DFT results

Within r2SCAN, Fe₅CoPtNi₅ in Cm, no. 8 (remark: doubtful: it includes the strain energy of another functional's geometry) is found to have an energy of mixing from Fe5Pt2Ni5 and Fe5Co2Ni5 in the C2/m structure of -0.606 meV/atom.